With r²SCAN ΔSCF, we obtain for the Sc_Hf–F_O pair in ZrHfO4 (Pc) (polar orthorhombic phase, Hf and Zr in alternate (001) planes, charge -2, on the O site with 2 Zr at 2.04 to 2.16 Å and 1 Hf at 2.13 Å, atom: Zr with 6 O at 2.10 to 2.24 Å and 1 F at 2.20 Å, 2.2 Å from the defect) (remark: such values missed their lab check, which had only other elements) a core-level Zr 3d binding-energy shift (relative to the perfect crystal) of -1.94 eV, an initial-state part of the Zr 3d shift (relative to the perfect crystal) of -0.93 eV and a final-state (screening) part of the Zr 3d shift (relative to the perfect crystal) of -1.01 eV.
With PBEsol ΔSCF on r²SCAN geometries, we obtain for the Zr_Hf–Sn_Hf pair in baddeleyite-type HfO2 (charge 0, atom: Zr with 7 O at 2.05 to 2.27 Å, part of the defect) (remark: such values missed their lab check, which had only other elements) a core-level Zr 3d binding-energy shift (relative to Zr on Hf's site at charge 0) of 0.03 eV.
Calculations on a Zr atom (bonded to 6 O at 2.06 to 2.33 Å and 1 Al at 3.19 Å; 2.3 Å from the defect's centre; 0.6 Å into the amorphous ZrO2 from the interface) at an O vacancy (charge 0; 0.9 Å into the amorphous Al2O3 from the interface) in a stack of amorphous ZrO2 on amorphous Al2O3 with PBEsol ΔSCF on HSE06 geometries (remark: atoms' shifts narrowly missed their lab check; one small model of the interface; includes a wider rearrangement of the stack) yield a core-level Zr 3d binding-energy shift (relative to the same atom without the defect) of -0.60 eV, an initial-state part of the Zr 3d shift (relative to the same atom without the defect) of -0.20 eV and a final-state (screening) part of the Zr 3d shift (relative to the same atom without the defect) of -0.40 eV.